Calculated properties

| Compound | Functional | Remark | Result |
|---|---|---|---|
| glassy Hf0.93Al0.07O0.786N0.786 | r2SCAN with HSE06's shift | a learned potential made the glass | computed band gap energy by the Tauc method 3.34 eV; RI at 633 nm 2.458 |
| amorphous Si51Y25Al24 oxynitride with 46% N | r2SCAN with HSE06's shift | a learned potential made the glass | computed band gap energy by the Tauc method 4.79 eV; RI at 633 nm 1.920 |
| amorphous lanthanum barium oxide (Ba/(La+Ba) = 0.05) | r2SCAN with HSE06's shift | a learned potential made the glass | computed band gap energy by the Tauc method 4.90 eV; RI at 633 nm 2.073 |
| glassy Ge49Se24S27 | r2SCAN with HSE06's shift | a learned potential made the glass; this method failed a lab check: Tauc gap, between like materials | computed band gap energy by the Tauc method 1.07 eV |
| glassy 44ZnO·30.4GeO2·20.9WO3·4.7Ga2O3 | r2SCAN with HSE06's shift | a learned potential made the glass | computed band gap energy by the Tauc method 4.13 eV; RI at 633 nm 1.879 |
| glassy Ge42Te20S38 | r2SCAN with HSE06's shift | a learned potential made the glass; this method failed a lab check: Tauc gap, between like materials | computed band gap energy by the Tauc method 0.969 eV |
| glassy 61.3ZrO2·22.7Bi2O3·16TiO2 | r2SCAN with HSE06's shift | a learned potential made the glass | computed band gap energy by the Tauc method 3.83 eV; RI at 633 nm 2.309 |
| glassy Ge23Te47S30 | r2SCAN with HSE06's shift | a learned potential made the glass; this method failed a lab check: Tauc gap, between like materials | computed band gap energy by the Tauc method 0.868 eV |